Task: estimate the r2SCAN-D4//ωB97X-D3(BJ) result for the gas-phase dissociative ionization e⁻ + CF3CH2CHF2 → CHF2CH2CF2 + F⁺ + 2 e⁻ (parent molecule: 1,1,1,3,3-pentafluoropropane).
Answer: thermochemical onset at 0 K 22.76 eV

Task: estimate the r2SCAN+rVV10 result for the reaction Si-F + H2O → Si-OH + HF of one molecule with one Si-F bond in fluorine-doped silicate glass (SiOF) with 7 at% F (Si$_{36}$F$_{8}$O$_{68}$ supercell) (for a single site chosen for its low-energy transition state, bond length 1.59 Å, the Si under attack bound to 1 F and 3 O and the departing F to 1 Si) (remark: the glass is a bond-switching model).
Answer: ZPVE contribution to the reactant-complex energy (w.r.t. the infinitely separated molecule and glass) 0.08 eV, ZPE of the transition state minus that of the free gas and the empty glass 0.02 eV and zero-point contribution to the reaction energy (referenced to the isolated molecule and the empty glass, by-product in the gas phase) -0.01 eV

Q: What does rev-vdW-DF2 give for Ni(CO)4 adsorbed on Ni/Si-terminated NiSi(111) precovered with 5.2 Si per nm² (1.16 nm² cell) (remark: this method missed its lab check on clean surfaces; the surface itself rearranges; an adsorbed state may be short-lived)?
A: The binding energy to the surface (negative if bound) is -0.48 eV and the shift in adsorption energy vs. the clean surface (positive if weaker) is 0.67 eV.

Task: estimate the transition-state theory on HSE06-D3(BJ)//r2SCAN+rVV10 result for Hf(NO3)4 adsorbed on amorphous Ta$_{2}$O$_{5}$ with 4.7 OH/nm² (A = 1.27 nm², P = 10 Pa) (remark: not checked against measurements; one patch of a glass that a learned potential made; the slab has a lower form).
Answer: log10(equilibrium coverage) of the molecularly adsorbed species at 250 °C, as a fraction of sites and with reactions neglected 0.0

Task: estimate the HSE06 on r2SCAN+rVV10 geometries result for a 3-layer stack of WSi2N4 in AbBcBbA BcCaCcB CaAbAaC stacking (stacking written from the bottom layer up, anion sites capitalized) (remark: not checked against measurements).
Answer: VBM at Γ relative to the vacuum level above -5.291 eV, contribution of layer 1 from the bottom to the valence band maximum 90 %, contribution of layer 2 from the bottom to the valence band maximum 9 %, contribution of layer 3 from the bottom to the valence band maximum 0.00 %, K-point conduction-band minimum (CBM) measured from the upper-surface vacuum level -2.825 eV and layer 1 contribution to the CBM (layers counted from the bottom) 0.00 %

Task: estimate the harmonic transition-state theory on r2SCAN+rVV10//rev-vdW-DF2 result for CO$_{2}$* → CO* + O* on Al/Co-terminated CoAl(110) (remark: the same calculation in rev-vdW-DF2 missed its lab check on barriers; the slab's lower magnetic state isn't used).
Answer: decadic logarithm of the forward rate coefficient in s⁻¹ at 200 °C 11.2, decadic logarithm of the forward rate coefficient in s⁻¹ at 300 °C 11.7, decadic logarithm of the forward rate coefficient in s⁻¹ at 400 °C 12.0, base-10 logarithm of the per-site reverse rate constant in s⁻¹ at 300 °C and unit coverages -3.1 and log10 of the reactive sticking coefficient at 300 °C 0.0

Q: What does r2SCAN+rVV10 give for one NH3 molecule in non-crystalline SiO$_{2}$ with 1 mol of OH per 6 mol of Si (simulation cell Si$_{36}$O$_{75}$H$_{6}$) (lowest-energy interstitial site of one cell, centre 2.26 Å from the nearest pristine host atom, shortest contact with the host N···H 1.55 Å) (remark: not checked against measurements; the glass is a bond-switching model)?
A: The E(host + dissolved gas) − E(host) − E(free gas) is -0.92 eV and the ZPE correction to E$_{sol}$ is 0.11 eV.

Task: estimate the CCSD(T)//ωB97X-D3(BJ) result for the gas-phase dissociative electron attachment e⁻ + CF2CFCF2 → CF2=C=CF2⁻ + F (parent molecule: pentafluoroallyl radical) (remark: not checked against measurements).
Answer: thermochemical onset at 0 K 2.11 eV

Task: estimate the harmonic transition-state theory on rev-vdW-DF2 result for the reaction COH* → OH* + C* on Ru(0001) precovered with 9.8 O per nm² (1.02 nm² cell) (remark: this method missed its lab check on clean surfaces' barriers; the barrier may be too high, as the path starts above the reactants' lowest state).
Answer: decadic logarithm of the forward rate coefficient in s⁻¹ at 200 °C -9.9, decadic logarithm of the forward rate coefficient in s⁻¹ at 300 °C -5.9, decadic logarithm of the forward rate coefficient in s⁻¹ at 400 °C -3.0 and base-10 logarithm of the per-site reverse rate constant in s⁻¹ at 300 °C and unit coverages 3.3

Q: What does r2SCAN+rVV10 on rescaled PBEsol geometries give for the densely packed step exposing a triangular microfacet (step B) on the (111) facet of cubic iridium (Ir) (No. 225) (unreconstructed, monatomic step, from vicinal (553), terrace width 10.2 Å) (remark: such dipoles came out smaller than the few measured ones)?
A: The step dipole per period along the edge (positive values lower the work function) is 0.233 D.

Task: estimate the vdW-DF2 result for N2O adsorbed on Mo(110), with half a layer of O in threefold hollows (2×1) (coverage 0.89 per nm², intact) (remark: at best metastable, as a reacted form is lower in r2SCAN+rVV10).
Answer: shortest bond from adsorbate N to surface Mo 2.10 Å

Q: What does PBE0-D3(BJ)//ωB97X-D3(BJ) give for gaseous MoCl4(OH) (name: tetrachloro(hydroxo)molybdenum) (remark: not checked against measurements)?
A: The vertical ionisation energy (VIE) is 9.21 eV, the adiabatic ionization energy (AIE) is 8.99 eV, the electron affinity at the fixed neutral geometry is 3.57 eV, the EA (adiabatic) is 3.90 eV and the first VDE of the corresponding monoanion is 4.14 eV.

Task: estimate the r²SCAN result for interstitial Be (Be$_{\mathrm{i}}$) in alpha-quartz silicon(IV) oxide (at the energy minimum of the migration path) (remark: not checked against measurements).
Answer: lowest principal value of the elastic dipole tensor for q = +2, E$_{F}$ = E$_{VBM}$ (positive = expansive) -1.2 eV, middle of the three eigenvalues of the elastic dipole P, charge state q = +2, Fermi level pinned at the VBM, P > 0 for expansion -0.5 eV and largest principal elastic dipole component, q = +2, Fermi level referenced to and set at the VBM (positive sign for lattice dilation) 0.4 eV

Task: estimate the LAK on r2SCAN geometries result for an In atom (neighbours O at 2.05, 2.06, 2.15 and 2.26 Å; H at 1.87 Å; nearest metal Ga at 3.10 Å; 1.87 Å from the defect) at an O vacancy holding two H (charge +1; as two H on metals; the missing O was bonded to 2 In, 1 Ga and 1 Zn; nearest metals In at 2.1 Å, Zn at 2.2 Å, Ga at 2.3 Å, In at 2.7 Å and Zn at 3.1 Å) in amorphous form of InGaZnO$_{4}$ (remark: a learned potential made the glass; the structure isn't a minimum in HSE06; this form is never the stable one in HSE06).
Answer: local s spin magnetization inside the PAW sphere 0.003 electrons, p-projected spin density integrated over the atomic PAW sphere 0.006 electrons and d-orbital spin population in the atom's PAW sphere 0.001 electrons

Task: estimate the CCSD(T)//ωB97X-D3(BJ) result for the gas-phase dissociative ionization e⁻ + AlMe(NH3) → AlMe⁺ + NH3 + 2 e⁻ (remark: not checked against measurements).
Answer: thermochemical onset at 0 K 8.26 eV

Task: estimate the PBEsol result for the W vacancy on bcc W(310) (ideal cut) (remark: not checked against measurements).
Answer: ΔE$_{f}$ (bulk reference) 0.29 eV